Task: estimate the PBEsol ΔSCF on r2SCAN geometries result for F(i) in monoclinic zirconia (charge -1, atom: Zr with 7 O at 2.07 to 2.36 Å and 1 F at 2.44 Å, 2.4 Å from the defect) (remark: such values missed their lab check, which had only other elements).
Answer: Zr 3d core-level shift (CLS) referenced to the ideal bulk crystal 0.09 eV

Q: What does RPBE give for AlN (P63mc) (wurtzite structure, in shear on (11-22) along [-1-123], other stresses relaxed) (remark: not checked against measurements)?
A: The engineering shear strain at peak shear stress is 24.5 %.

Q: What does r²SCAN give for a Zn atom (bonded to 4 O; 3.96 Å from the defect) at interstitial H (charge +1; as a hydroxyl; nearest metals Zn at 2.4 Å, Zn at 2.5 Å, Zn at 2.5 Å, Zn at 2.6 Å and Zn at 2.6 Å) in amorphous GaZnO_x (Ga/Zn = 1/5) (remark: not checked against measurements; a learned potential made the glass; without the cell's charged background, about 0.2 eV higher per unit of positive charge; with the core hole its sign may differ)?
A: The initial-state Zn 1s core-level binding energy shift relative to the Zn average in the defect-free film is -0.18 eV and the initial-state Zn 1s core-level shift (CLS) from the same atom's binding energy in the pristine structure is 0.07 eV.

Q: What does r2SCAN+rVV10 on rescaled r2SCAN geometries give for H(i) in zirconium disilicide (No. 63) (another low-energy site, H with 1 Si and 2 Zr neighbors, 1.47 Å from the nearest ideal Si lattice position) (remark: not checked against measurements)?
A: The E − E_ref (no ZPE, ref. = most stable site in r2SCAN, with H adjacent to 2 Si + 2 Zr) is 0.02 eV.